- C₁₈H₂₆N₂O₂₀Yb₂ [P1̄]: r2SCAN+rVV10 electron effective mass mn* (density of states) 22 m₀, effective DOS Nc (T = 300 K) 2.5e+21 cm⁻³, energy of the next same-spin conduction band above the lowest conduction band 0.00 eV, E_CBM(opposite spin) − E_CBM 2.49 eV, effective mass of holes 36 m₀, in-plane effective mass of holes 35 m₀
- Cs₃TiCl₇ [P4/mbm]: r2SCAN+rVV10 electron effective mass mn* (density of states) 14 m₀, effective DOS Nc (T = 300 K) 1.3e+21 cm⁻³, energy difference between the first and second conduction bands 0.00 eV, effective mass of holes 4.3 m₀, m*_DOS,h 17 m₀, Nv at 300 K 1.8e+21 cm⁻³
- LiAuC2 [P-6m2]: r2SCAN electron effective mass mn* (density of states) 0.59 m₀, effective DOS Nc (T = 300 K) 1.1e+19 cm⁻³, energy difference between the first and second conduction bands 3.12 eV, effective mass of holes 0.94 m₀, m*_DOS,h 2.7 m₀, Nv at 300 K 1.1e+20 cm⁻³
- ordered Cs₁.₅Rb₀.₅OsO₄ [P3̄m1]: r2SCAN electron effective mass mn* (density of states) 9.6 m₀, effective DOS Nc (T = 300 K) 7.5e+20 cm⁻³, energy of the next same-spin conduction band above the lowest conduction band 0.01 eV, effective mass of holes 29 m₀, m*_DOS,h 16 m₀, Nv at 300 K 1.7e+21 cm⁻³
- Al4SnS7 [Pmn21]: r2SCAN electron effective mass mn* (density of states) 2.7 m₀, effective DOS Nc (T = 300 K) 1.1e+20 cm⁻³, energy difference between the first and second conduction bands 0.00 eV, effective mass of holes 2.7 m₀, m*_DOS,h 5.3 m₀, Nv at 300 K 3.1e+20 cm⁻³
- RbAgSe4 [P212121]: r2SCAN+rVV10 electron effective mass mn* (density of states) 1.6 m₀, effective DOS Nc (T = 300 K) 5e+19 cm⁻³, energy difference between the first and second conduction bands 0.00 eV, effective mass of holes 2.3 m₀, m*_DOS,h 4.9 m₀, Nv at 300 K 2.7e+20 cm⁻³
- RbSrZnCl₅ [C2/c]: r2SCAN+rVV10 electron effective mass mn* (density of states) 0.47 m₀, effective DOS Nc (T = 300 K) 8.1e+18 cm⁻³, energy difference between the first and second conduction bands 1.03 eV, effective mass of holes 7.7 m₀, m*_DOS,h 6.3 m₀, Nv at 300 K 4e+20 cm⁻³
- ZnNiTcO₄ [P1]: r2SCAN+U electron effective mass mn* (density of states) 7.3 m₀, effective DOS Nc (T = 300 K) 4.9e+20 cm⁻³, energy of the next same-spin conduction band above the lowest conduction band 0.09 eV, effective mass of holes 8.2 m₀, m*_DOS,h 9.5 m₀, Nv at 300 K 7.4e+20 cm⁻³
- C₇H₄OBr₂ [P2₁/m]: r2SCAN+rVV10 electron effective mass mn* (density of states) 4.8 m₀, effective DOS Nc (T = 300 K) 2.6e+20 cm⁻³, energy difference between the first and second conduction bands 0.00 eV, effective mass of holes 1.3 m₀, m*_DOS,h 1.3 m₀, Nv at 300 K 3.8e+19 cm⁻³
- CsY(SO₄)₂ [P3̄]: r2SCAN electron effective mass mn* (density of states) 1.7 m₀, effective DOS Nc (T = 300 K) 5.6e+19 cm⁻³, energy difference between the first and second conduction bands 0.12 eV, effective mass of holes 11 m₀, m*_DOS,h 19 m₀, Nv at 300 K 2.1e+21 cm⁻³
- BaCo(CO3)2 [P-1]: r2SCAN+U electron effective mass mn* (density of states) 26 m₀, effective DOS Nc (T = 300 K) 3.3e+21 cm⁻³, energy of the next same-spin conduction band above the lowest conduction band 0.67 eV, effective mass of holes 5.2 m₀, m*_DOS,h 5.5 m₀, Nv at 300 K 3.2e+20 cm⁻³
- YBr₃ (yttrium bromide) [R3̄]: r2SCAN+rVV10 electron effective mass mn* (density of states) 7.9 m₀, effective DOS Nc (T = 300 K) 5.6e+20 cm⁻³, energy difference between the first and second conduction bands 0.00 eV, effective mass of holes 1.5 m₀, m*_DOS,h 2.2 m₀, Nv at 300 K 8.3e+19 cm⁻³